formula  symmetry  case  functional  ΔE_sub [eV]
trigonal C2WZr  No. 143  Hf_Zr (6-fold site), 1 out of 9  PET-OMat-S (machine-learned potential)  -0.13